Computed values

| Crystal | Symmetry | Functional | Formation energy [eV per atom] |
|---|---|---|---|
| Nb₅CoGa₂ | I4/mcm | r2SCAN meta-GGA | -0.28 |
| LaTh | P4/mmm | r2SCAN meta-GGA | 0.07 |